Simulation summary

According to AM05, YZnAl4 (#216) (cell parameters taken from YMgAl4) has a mean density of states in a window of roughly ±0.2 eV centred on EF of 0.691 states/eV per atom. According to PET-OMat-S (machine-learned potential), TaW2CN2 (#156) has a c44 of 160.6 GPa, a Poisson's ratio (Voigt–Reuss–Hill average) of 0.266, a polycrystalline longitudinal elastic wave velocity vl of 6.323 km/s, a transverse acoustic velocity vT in polycrystalline form of 3.568 km/s and a θD from elastic constants of 536.6 K. According to revTPSS, LuBiO2 (#166) has a mean density of states in a window of roughly ±0.2 eV centred on EF of 0.133 states/eV per atom. At the DFT-PBEsol level, Ba3CaTe2Se2 (#6) shows an average volume per atom of 35.8 Å3/atom. According to HSE12, SnGe2SiSe8 (#81) ((100)-plane biaxial strain: +1%) has a calculated bandgap energy of 3.02 eV. According to DFT-r2SCAN, Ru4Pt2NiAl7 (#12) has a mean density of states in a window of roughly ±0.4 eV centred on EF of 0.193 states/eV per atom. At the SCAN+rVV10 level, Ag4Mg5Ga (#123) (remark: doubtful: it relaxed to a cell whose proportions differ from the given one's by over 8%) shows a formation energy from the elements of -0.26 eV per atom. At the vdW-DF3-opt1 level, Sn3Si2 (#166) shows a mean density of states in a window of roughly ±0.2 eV centred on EF of 0.060 states/eV per atom. According to DFT-PBEsol, W2B3 (Imm2) (-0.5% biaxial strain in the (100) plane) has a mean density of states in a window of roughly ±0.2 eV centred on EF of 0.258 states/eV per atom, a strain-induced change in total energy of 1.098 meV/atom and a half-trace of the in-plane stress tensor (compression negative) of -3.549 GPa. At the SCAN level, CdSn2Se3 (I4/mmm) shows a 589 nm reflectivity of 55.28 %, an optical constant n at 589 nm of 4.510, an extinction coefficient at 589 nm of 3.159, an optical constant n at 193 nm of 1.175 and an extinction coefficient at 193 nm of 1.592. At the TASK level, BaMg2As2O8 (#148) shows a hole effective mass mh* harmonically averaged over directions of 2.146 m_0. At the DFT-r2SCAN level, a sheet of HfZrS2Te2 (+0.5% uniaxial strain in its plane, at right angles to a shortest lattice vector) (remark: doubtful) shows a work function φ of 5.06 eV.